V3Al3N8 in R3, no. 146, Ga_Al, 1 in 6 by PBEsol → a 9.718 angstrom, unit-cell parameter c 5.868 angstrom, avg. dopant–NN distance (4 neighbors) 1.924 angstrom, relative variation of the volume per atom 0.619 %
Fe2SrP4O14 in P-1, no. 2, Mn_Fe (site 2 of 2), 1 in 4 by PBE (remark: not the ground state) → a 4.901 angstrom, length of lattice vector b 7.202 angstrom, unit-cell parameter c 8.065 angstrom, avg. dopant–NN distance (6 neighbors) 2.062 angstrom, relative variation of the volume per atom 0.062 %
anatase TiO2 in I41/amd by PBE → a 3.802 angstrom, unit-cell parameter c 9.698 angstrom, crystal density 3.784 g cm⁻³, average distance from each atom to its closest neighbor 1.947 angstrom, minimum nearest-neighbour distance 1.947 angstrom; vs experiment: a = 3.785, c = 9.514 Å (anatase), density = 3.79 g/cm³ (anatase, single crystal)
GaInLi3 in R3m, no. 160 by PBEsol → a 4.525 angstrom, unit-cell parameter c 14.14 angstrom